First-principles data

When the decomposition of surface-bound IrCl(CO)3 to surface-bound Ir(CO)3 and Cl on Ir(111) with 7.8 coadsorbed O atoms per nm² (supercell area of 1.03 nm²) is calculated with rev-vdW-DF2, the Ir-Cl distance in the transition state (breaking bond) is 3.47 Å, the magnitude of the transition state's imaginary frequency (rigid slab) is 44 cm-1, the net Bader charge on the adsorbate in the transition state is -0.12 e and the zero-point correction to the forward barrier is -0.02 eV.